At the r²SCAN+rVV10 level, interstitial tantalum in 2H-molybdenum(IV) selenide [P6₃/mmc] shows a nearest-neighbour Ta–Se distance, charge state +2 of 2.58 Å and a nearest-neighbour Ta–Se distance, charge state -1 of 2.32 Å.
At the DD-RSH-CAM level, interstitial tantalum in α-diarsenic triselenide shows a nearest-neighbour Ta–Se distance, charge state +4 of 2.43 Å, a nearest-neighbour Ta–Se distance, charge state +3 of 2.50 Å, a nearest-neighbour Ta–Se distance, charge state +1 of 2.42 Å, a nearest-neighbour Ta–Se distance, charge state -1 of 2.47 Å and a nearest-neighbour Ta–Se distance, charge state -2 of 2.50 Å.